formula & system & method & remark & oxygen-17 quadrupolar coupling C_Q [MHz] \\
\hline
amorphous Ga-Zn oxide (Ga:Zn = 2:1) & O atom (bonded to 2 Ga and 1 Zn; 3.03 Å from the defect) at an O vacancy (charge +2; the missing O was bonded to 2 Ga and 1 Zn; nearest metals Zn at 1.8 Å, Ga at 2.1 Å, Ga at 2.6 Å, Zn at 3.0 Å and Ga at 3.3 Å) & HSE06 on r²SCAN geometries & such values missed their lab check; a learned potential made the glass & 6.16 \\
amorphous indium gallium oxide with an atomic In:Ga ratio of 1:2 & O atom (bonded to 2 In and 1 Ga at 1.79 to 2.17 Å) (the lower in coupling of 2 such), pristine structure from quench run 3 & HSE06 on r²SCAN geometries & such values missed their lab check; a learned potential made the glass & -3.79 \\